Crystal & Space group & System & Functional & Remark & min. optical phonon freq. at Γ (imag. as negative) [1/cm] \\
\hline
Ba4Zn3AgGe4 & I-42m & - & PBEsol & - & 43.80 \\
cubic InIrZnZr & F$\bar{4}$3m & - & HSE06 & - & 99.49 \\
orthorhombic Al$_3$GaP$_3$Sb & Pmm2 & at the lattice parameters of GaAl$_3$P$_3$As & PBEsol & - & 51.66 \\
ε-tetramanganese nitride & - & under uniaxial strain of +0.5% in the [001] direction & PBEsol & doubtful & 113.5 \\